Benchmark for BaZnSb2 (I4/mmm)

Lattice constant c. Measurements give 23.05 Å (SrZnBi2 type, single crystal, X-ray diffraction). Calculations give 24.35 Å with DFT (r2SCAN).

Lattice constant a. Measurements give 4.584 Å (SrZnBi2 type, single crystal, X-ray diffraction). Calculations give 4.469 Å with DFT (r2SCAN).

Density. Experiment gives 6.12 g/cm³ (SrZnBi2 type, single crystal, X-ray density, X-ray diffraction). Calculations give 6.23 g/cm³ with r2SCAN+rVV10, 6.11 g/cm³ with DFT (r2SCAN), 6.26 g/cm³ with optB86b-vdW and 6.04 g/cm³ with DFT (PBE).